{"formula": "Y3Al5O12 garnet", "case": "nitrogen on the oxygen site", "xc": "r2SCAN with HSE06 band edges", "remark": "this method missed its lab check on levels", "zero-phonon line for electron capture in charge state 0 [eV]": 3.41, "relaxation energy E_rel (electron capture, initial charge 0) [eV]": 1.26, "mean energy of the phonons coupled to electron capture by a center of charge 0 [meV]": 67, "lower bound on the HR factor for electron capture at charge 0": 18.7, "classical electron capture barrier for charge state 0 [eV]": 0.92, "emission bandwidth at room temperature for electron capture by a center of charge 0 [eV]": 0.74}
{"formula": "c-BN", "case": "arsenic on the nitrogen site", "xc": "r2SCAN with HSE06 band edges", "zero-phonon line for electron capture in charge state +1 [eV]": 4.71, "relaxation energy E_rel (electron capture, initial charge +1) [eV]": 0.52, "mean energy of the phonons coupled to electron capture by a center of charge +1 [meV]": 136, "lower bound on the HR factor for electron capture at charge +1": 3.8, "classical electron capture barrier for charge state +1 [eV]": 8.39, "emission bandwidth at room temperature for electron capture by a center of charge +1 [eV]": 0.63}
{"formula": "HfZrO4", "sg": "P21", "case": "Al on Hf's site, an ordered alloy", "xc": "r2SCAN with HSE06 band edges", "remark": "this method missed its lab check on levels", "zero-phonon line for electron capture in charge state 0 [eV]": 4.61, "relaxation energy E_rel (electron capture, initial charge 0) [eV]": 1.31, "mean energy of the phonons coupled to electron capture by a center of charge 0 [meV]": 54, "lower bound on the HR factor for electron capture at charge 0": 24.4, "classical electron capture barrier for charge state 0 [eV]": 2.07, "emission bandwidth at room temperature for electron capture by a center of charge 0 [eV]": 0.71}
{"formula": "CuAu-ordered GaAlAs2", "sg": "P-4m2", "case": "Cr on Ga's site, an ordered alloy", "xc": "DD-RSH-CAM", "remark": "may be too deep; this method missed its lab check on levels", "zero-phonon line for electron capture in charge state 0 [eV]": 1.41, "relaxation energy E_rel (electron capture, initial charge 0) [eV]": 0.17, "mean energy of the phonons coupled to electron capture by a center of charge 0 [meV]": 30, "lower bound on the HR factor for electron capture at charge 0": 5.5, "classical electron capture barrier for charge state 0 [eV]": 2.36, "free-to-bound emission peak (radiative electron capture, initial q = 0) [eV]": 1.25}
{"formula": "tetragonal BaTiO3", "sg": "P4mm", "case": "Sn on Ba's site", "xc": "r2SCAN with HSE06 band edges", "remark": "the perfect host is probably unstable at 0 K; a charge may not be stable", "zero-phonon line for hole capture in charge state 0 [eV]": 1.67, "lattice reorganization energy λ (h⁺ capture, initial q = 0) [eV]": 0.99, "average vibrational quantum for hole capture by a center of charge 0 [meV]": 41, "S (Huang–Rhys, lower bound) for h⁺ capture at q = 0": 24.0, "classical barrier ΔE_b for non-radiative hole capture in the 0 charge state [eV]": 0.11, "emission FWHM at room temperature for hole capture in charge state 0 [eV]": 0.59}
{"formula": "rhombohedral YOF", "case": "molybdenum on the yttrium site", "xc": "r2SCAN with HSE06 band edges", "zero-phonon line for electron capture in charge state +2 [eV]": 3.96, "relaxation energy E_rel (electron capture, initial charge +2) [eV]": 1.33, "mean energy of the phonons coupled to electron capture by a center of charge +2 [meV]": 75, "lower bound on the HR factor for electron capture at charge +2": 17.9, "classical electron capture barrier for charge state +2 [eV]": 1.29, "emission bandwidth at room temperature for electron capture by a center of charge +2 [eV]": 0.79}
{"formula": "4H-SiC", "case": "potassium on the silicon site, substitutional site 2a, coordination number 4 with C ligands, mean bond length at the site 1.88 Å", "xc": "DD-RSH-CAM", "zero-phonon line for hole capture in charge state -1 [eV]": 1.80, "lattice reorganization energy λ (h⁺ capture, initial q = -1) [eV]": 0.22, "average vibrational quantum for hole capture by a center of charge -1 [meV]": 84, "S (Huang–Rhys, lower bound) for h⁺ capture at q = -1": 2.6, "classical barrier ΔE_b for non-radiative hole capture in the -1 charge state [eV]": 2.87, "emission peak energy for radiative hole capture in charge state -1 [eV]": 1.58}
{"formula": "alpha-Al2O3", "case": "vanadium on the aluminum site", "xc": "DD-RSH-CAM", "remark": "this method missed its lab check on levels", "zero-phonon line for hole capture in charge state -1 [eV]": 6.22, "lattice reorganization energy λ (h⁺ capture, initial q = -1) [eV]": 1.20, "average vibrational quantum for hole capture by a center of charge -1 [meV]": 94, "S (Huang–Rhys, lower bound) for h⁺ capture at q = -1": 12.8, "classical barrier ΔE_b for non-radiative hole capture in the -1 charge state [eV]": 5.23, "emission peak energy for radiative hole capture in charge state -1 [eV]": 5.01}
{"formula": "zincblende Ge0.5Si0.5", "sg": "F-43m, cubic", "case": "niobium on the germanium site", "xc": "r2SCAN with HSE06 band edges", "remark": "a charge may not be stable", "zero-phonon line for electron capture in charge state 0 [eV]": 0.71}
{"formula": "zinc indium gallium oxide ZnInGaO4", "sg": "R3m, rhombohedral", "case": "cobalt on the gallium site", "xc": "HSE06", "remark": "this method missed its lab check on levels", "zero-phonon line for hole capture in charge state -1 [eV]": 2.04, "lattice reorganization energy λ (h⁺ capture, initial q = -1) [eV]": 1.10, "average vibrational quantum for hole capture by a center of charge -1 [meV]": 61, "S (Huang–Rhys, lower bound) for h⁺ capture at q = -1": 18.0, "classical barrier ΔE_b for non-radiative hole capture in the -1 charge state [eV]": 0.20, "emission peak energy for radiative hole capture in charge state -1 [eV]": 0.94}
{"formula": "ordered In0.75Al0.25As", "sg": "P-43m, cubic", "case": "titanium interstitial, ordered alloy", "xc": "HSE06", "remark": "a lower state may be missing; this method missed its lab check on levels", "zero-phonon line for electron capture in charge state +3 [eV]": 0.60, "relaxation energy E_rel (electron capture, initial charge +3) [eV]": 0.14, "mean energy of the phonons coupled to electron capture by a center of charge +3 [meV]": 26, "lower bound on the HR factor for electron capture at charge +3": 5.4, "classical electron capture barrier for charge state +3 [eV]": 0.38, "free-to-bound emission peak (radiative electron capture, initial q = +3) [eV]": 0.46}
{"formula": "ferroelectric LiTaO3", "case": "titanium interstitial", "xc": "r2SCAN with HSE06 band edges", "remark": "a lower state may be missing; the guest may have taken a host atom's site", "zero-phonon line for hole capture in charge state +3 [eV]": 3.89, "lattice reorganization energy λ (h⁺ capture, initial q = +3) [eV]": 1.04, "average vibrational quantum for hole capture by a center of charge +3 [meV]": 74, "S (Huang–Rhys, lower bound) for h⁺ capture at q = +3": 14.0, "classical barrier ΔE_b for non-radiative hole capture in the +3 charge state [eV]": 1.96, "emission FWHM at room temperature for hole capture in charge state +3 [eV]": 0.69}
{"formula": "cubic BAs", "sg": "F-43m", "case": "Fe on B's site", "xc": "HSE06", "remark": "this method missed its lab check on levels", "zero-phonon line for electron capture in charge state 0 [eV]": 0.94, "relaxation energy E_rel (electron capture, initial charge 0) [eV]": 0.11, "mean energy of the phonons coupled to electron capture by a center of charge 0 [meV]": 70, "lower bound on the HR factor for electron capture at charge 0": 1.5, "classical electron capture barrier for charge state 0 [eV]": 1.61, "free-to-bound emission peak (radiative electron capture, initial q = 0) [eV]": 0.84}
{"formula": "cubic Y2O3", "sg": "Ia-3", "case": "As on O's site", "xc": "r2SCAN with HSE06 band edges", "remark": "this method missed its lab check on levels", "zero-phonon line for hole capture in charge state -1 [eV]": 3.39, "lattice reorganization energy λ (h⁺ capture, initial q = -1) [eV]": 0.98, "average vibrational quantum for hole capture by a center of charge -1 [meV]": 51, "S (Huang–Rhys, lower bound) for h⁺ capture at q = -1": 19.2, "classical barrier ΔE_b for non-radiative hole capture in the -1 charge state [eV]": 1.48, "emission FWHM at room temperature for hole capture in charge state -1 [eV]": 0.61}
{"formula": "ordered InAs0.25P0.75", "sg": "P-43m, cubic", "case": "carbon interstitial, ordered alloy", "xc": "DD-RSH-CAM", "remark": "a lower state may be missing; this method missed its lab check on levels", "zero-phonon line for hole capture in charge state 0 [eV]": 0.60, "lattice reorganization energy λ (h⁺ capture, initial q = 0) [eV]": 0.31, "average vibrational quantum for hole capture by a center of charge 0 [meV]": 60, "classical barrier ΔE_b for non-radiative hole capture in the 0 charge state [eV]": 0.06}
{"formula": "ordered Ga0.125Al0.875N", "sg": "Cm, monoclinic", "case": "ruthenium on the gallium site, ordered alloy", "xc": "HSE06", "zero-phonon line for hole capture in charge state 0 [eV]": 2.76, "lattice reorganization energy λ (h⁺ capture, initial q = 0) [eV]": 0.72, "average vibrational quantum for hole capture by a center of charge 0 [meV]": 83, "S (Huang–Rhys, lower bound) for h⁺ capture at q = 0": 8.6, "classical barrier ΔE_b for non-radiative hole capture in the 0 charge state [eV]": 1.45, "emission peak energy for radiative hole capture in charge state 0 [eV]": 2.04}
{"formula": "rutile GeO2", "sg": "P42/mnm", "case": "As on O's site", "xc": "DD-RSH-CAM", "remark": "this method missed its lab check on levels", "zero-phonon line for hole capture in charge state -1 [eV]": 4.54, "lattice reorganization energy λ (h⁺ capture, initial q = -1) [eV]": 1.04, "average vibrational quantum for hole capture by a center of charge -1 [meV]": 65, "S (Huang–Rhys, lower bound) for h⁺ capture at q = -1": 16.1, "classical barrier ΔE_b for non-radiative hole capture in the -1 charge state [eV]": 2.94, "emission peak energy for radiative hole capture in charge state -1 [eV]": 3.50}
{"formula": "zincblende CdS", "case": "copper interstitial", "xc": "DD-RSH-CAM", "remark": "a lower state may be missing; this method missed its lab check on levels", "zero-phonon line for electron capture in charge state +2 [eV]": 2.16, "relaxation energy E_rel (electron capture, initial charge +2) [eV]": 0.53, "mean energy of the phonons coupled to electron capture by a center of charge +2 [meV]": 26, "lower bound on the HR factor for electron capture at charge +2": 20.4, "classical electron capture barrier for charge state +2 [eV]": 1.26, "free-to-bound emission peak (radiative electron capture, initial q = +2) [eV]": 1.63}
{"formula": "α-Ga2O3", "sg": "R-3c", "case": "interstitial Cu", "xc": "r2SCAN with HSE06 band edges", "remark": "a lower state may be missing", "zero-phonon line for hole capture in charge state +1 [eV]": 2.74, "lattice reorganization energy λ (h⁺ capture, initial q = +1) [eV]": 1.20, "average vibrational quantum for hole capture by a center of charge +1 [meV]": 56, "S (Huang–Rhys, lower bound) for h⁺ capture at q = +1": 21.5, "classical barrier ΔE_b for non-radiative hole capture in the +1 charge state [eV]": 0.50, "emission FWHM at room temperature for hole capture in charge state +1 [eV]": 0.68}
{"formula": "B-Nb2O5", "sg": "C2/c", "case": "F on O's site, on the 8f site with 2 Nb neighbours at a mean 1.94 Å", "xc": "HSE06", "remark": "this method missed its lab check on levels", "zero-phonon line for hole capture in charge state 0 [eV]": 3.80, "lattice reorganization energy λ (h⁺ capture, initial q = 0) [eV]": 0.85, "average vibrational quantum for hole capture by a center of charge 0 [meV]": 89, "S (Huang–Rhys, lower bound) for h⁺ capture at q = 0": 9.6, "classical barrier ΔE_b for non-radiative hole capture in the 0 charge state [eV]": 2.53, "emission peak energy for radiative hole capture in charge state 0 [eV]": 2.94}
{"formula": "ferroelectric LiNbO3", "case": "boron on the lithium site", "xc": "DD-RSH-CAM", "remark": "a less sure level", "zero-phonon line for hole capture in charge state +1 [eV]": 4.86, "lattice reorganization energy λ (h⁺ capture, initial q = +1) [eV]": 1.01, "average vibrational quantum for hole capture by a center of charge +1 [meV]": 93, "S (Huang–Rhys, lower bound) for h⁺ capture at q = +1": 10.9, "classical barrier ΔE_b for non-radiative hole capture in the +1 charge state [eV]": 3.65, "emission peak energy for radiative hole capture in charge state +1 [eV]": 3.85}
{"formula": "zircon-type ZrSiO4", "case": "sodium interstitial", "xc": "r2SCAN with HSE06 band edges", "remark": "a lower state may be missing", "zero-phonon line for hole capture in charge state 0 [eV]": 5.61, "lattice reorganization energy λ (h⁺ capture, initial q = 0) [eV]": 0.56, "average vibrational quantum for hole capture by a center of charge 0 [meV]": 95, "S (Huang–Rhys, lower bound) for h⁺ capture at q = 0": 5.9, "classical barrier ΔE_b for non-radiative hole capture in the 0 charge state [eV]": 11.34, "emission FWHM at room temperature for hole capture in charge state 0 [eV]": 0.56}
{"formula": "sinoite (Si2ON2)", "case": "phosphorus on the nitrogen site", "xc": "r2SCAN with HSE06 band edges", "zero-phonon line for hole capture in charge state -2 [eV]": 5.43, "lattice reorganization energy λ (h⁺ capture, initial q = -2) [eV]": 2.76, "emission FWHM at room temperature for hole capture in charge state -2 [eV]": 0.94}
{"formula": "monoclinic HfO2", "sg": "P21/c", "case": "interstitial C", "xc": "HSE06", "remark": "a lower state may be missing; a charge may not be stable; this method missed its lab check on levels", "zero-phonon line for hole capture in charge state +1 [eV]": 3.56, "lattice reorganization energy λ (h⁺ capture, initial q = +1) [eV]": 1.73, "average vibrational quantum for hole capture by a center of charge +1 [meV]": 84, "S (Huang–Rhys, lower bound) for h⁺ capture at q = +1": 20.6, "classical barrier ΔE_b for non-radiative hole capture in the +1 charge state [eV]": 0.48, "emission peak energy for radiative hole capture in charge state +1 [eV]": 1.83}
{"formula": "2H-MoSe2", "sg": "P63/mmc, hexagonal", "case": "ruthenium interstitial", "xc": "r2SCAN+rVV10 with HSE06 band edges", "remark": "a lower state may be missing", "zero-phonon line for hole capture in charge state -1 [eV]": 0.82, "lattice reorganization energy λ (h⁺ capture, initial q = -1) [eV]": 0.09, "average vibrational quantum for hole capture by a center of charge -1 [meV]": 28, "S (Huang–Rhys, lower bound) for h⁺ capture at q = -1": 3.4, "classical barrier ΔE_b for non-radiative hole capture in the -1 charge state [eV]": 1.43, "emission FWHM at room temperature for hole capture in charge state -1 [eV]": 0.17}
{"formula": "Al7BN8", "sg": "Cm, monoclinic", "case": "antimony on the aluminum site, ordered alloy, Wyckoff position 4b, coordinated by 4 N at an average distance of 1.90 Å", "xc": "DD-RSH-CAM", "remark": "a charge may not be stable", "zero-phonon line for hole capture in charge state +1 [eV]": 3.38, "lattice reorganization energy λ (h⁺ capture, initial q = +1) [eV]": 1.42, "average vibrational quantum for hole capture by a center of charge +1 [meV]": 71, "S (Huang–Rhys, lower bound) for h⁺ capture at q = +1": 20.0, "classical barrier ΔE_b for non-radiative hole capture in the +1 charge state [eV]": 0.68, "emission peak energy for radiative hole capture in charge state +1 [eV]": 1.96}
{"formula": "wurtzite ZnO", "case": "fluorine interstitial", "xc": "r2SCAN with HSE06 band edges + a polaron self-interaction correction", "remark": "a lower state may be missing", "zero-phonon line for electron capture in charge state 0 [eV]": 1.63, "relaxation energy E_rel (electron capture, initial charge 0) [eV]": 1.00, "mean energy of the phonons coupled to electron capture by a center of charge 0 [meV]": 42, "classical electron capture barrier for charge state 0 [eV]": 0.10, "emission bandwidth at room temperature for electron capture by a center of charge 0 [eV]": 0.59}
{"formula": "w-AlN", "case": "arsenic on the aluminum site", "xc": "r2SCAN with HSE06 band edges", "zero-phonon line for hole capture in charge state 0 [eV]": 3.09, "lattice reorganization energy λ (h⁺ capture, initial q = 0) [eV]": 1.25, "average vibrational quantum for hole capture by a center of charge 0 [meV]": 57, "S (Huang–Rhys, lower bound) for h⁺ capture at q = 0": 22.0, "classical barrier ΔE_b for non-radiative hole capture in the 0 charge state [eV]": 0.68, "emission FWHM at room temperature for hole capture in charge state 0 [eV]": 0.70}
{"formula": "MgO", "sg": "Fm-3m", "case": "interstitial Cr", "xc": "r2SCAN with HSE06 band edges", "remark": "a lower state may be missing; an unsure finite-size correction", "zero-phonon line for electron capture in charge state +3 [eV]": 3.47, "relaxation energy E_rel (electron capture, initial charge +3) [eV]": 1.83, "mean energy of the phonons coupled to electron capture by a center of charge +3 [meV]": 70, "lower bound on the HR factor for electron capture at charge +3": 26.3, "classical electron capture barrier for charge state +3 [eV]": 0.36, "emission bandwidth at room temperature for electron capture by a center of charge +3 [eV]": 0.90}
{"formula": "rutile SnO2", "case": "manganese interstitial", "xc": "DD-RSH-CAM", "remark": "a lower state may be missing; this method missed its lab check on levels", "zero-phonon line for hole capture in charge state +2 [eV]": 2.56, "lattice reorganization energy λ (h⁺ capture, initial q = +2) [eV]": 1.43, "average vibrational quantum for hole capture by a center of charge +2 [meV]": 68, "S (Huang–Rhys, lower bound) for h⁺ capture at q = +2": 21.0, "classical barrier ΔE_b for non-radiative hole capture in the +2 charge state [eV]": 0.22, "emission peak energy for radiative hole capture in charge state +2 [eV]": 1.13}
{"formula": "As2Se3", "sg": "C2/m, monoclinic", "case": "silicon interstitial", "xc": "r2SCAN+rVV10 with HSE06 band edges", "remark": "a lower state may be missing; this method missed its lab check on levels", "zero-phonon line for electron capture in charge state +4 [eV]": 0.59}
{"formula": "α-quartz SiO2", "case": "zinc interstitial", "xc": "DD-RSH-CAM", "remark": "a lower state may be missing; this method missed its lab check on levels", "zero-phonon line for hole capture in charge state +1 [eV]": 6.89, "lattice reorganization energy λ (h⁺ capture, initial q = +1) [eV]": 2.14, "average vibrational quantum for hole capture by a center of charge +1 [meV]": 63, "classical barrier ΔE_b for non-radiative hole capture in the +1 charge state [eV]": 2.64, "emission peak energy for radiative hole capture in charge state +1 [eV]": 4.75, "emission FWHM at room temperature for hole capture in charge state +1 [eV]": 0.94}